First-principles data

[r2SCAN+rVV10] F2LuN6Y5Zr in R3m, rhombohedral: D_calc = 6.71 g/cm³, cohesive energy (E_coh) = 6.62 eV/atom, total density of states (TDOS) at EF = 0.179 per eV per atom
[DFT-r2SCAN] GeNdOsSi2 in I4mm, tetragonal: D_calc = 8.33 g/cm³, signed distance to the hull of all other phases (positive above) = 74 meV atom⁻¹, total density of states (TDOS) at EF = 0.35 per eV per atom
[DFT-r2SCAN] CaBeGe in P4/nmm: D_calc = 3.62 g/cm³, signed distance to the hull of all other phases (positive above) = 66 meV atom⁻¹, cohesive energy (E_coh) = 3.70 eV/atom, total density of states (TDOS) at EF = 0.10 per eV per atom
[r2SCAN+U] CrCuF6K2 in Fm-3m, cubic: D_calc = 3.76 g/cm³, signed distance to the hull of all other phases (positive above) = 54 meV atom⁻¹
[DFT-r2SCAN] Co24GaN6Zn7 in R-3m, rhombohedral: D_calc = 8.40 g/cm³, signed distance to the hull of all other phases (positive above) = 70 meV atom⁻¹, cohesive energy (E_coh) = 4.09 eV/atom, total density of states (TDOS) at EF = 0.35 per eV per atom
[DFT-r2SCAN] Co4KSi8 in P-3m1, trigonal: D_calc = 4.21 g/cm³, signed distance to the hull of all other phases (positive above) = 73 meV atom⁻¹, cohesive energy (E_coh) = 4.69 eV/atom, total density of states (TDOS) at EF = 0.32 per eV per atom
[r2SCAN+rVV10] O17Y8 in P-1, triclinic: D_calc = 5.20 g/cm³, signed distance to the hull of all other phases (positive above) = 32 meV atom⁻¹, cohesive energy (E_coh) = 6.46 eV/atom
[DFT-r2SCAN] LuN2Zr in R-3m, rhombohedral: D_calc = 9.74 g/cm³, signed distance to the hull of all other phases (positive above) = -1 meV atom⁻¹, cohesive energy (E_coh) = 6.92 eV/atom, total density of states (TDOS) at EF = 0.24 per eV per atom